DFT results

MACE-MPA-0 (machine-learned potential) run on GdInO3 [P63cm] finished: E_f = -2.69 eV atom⁻¹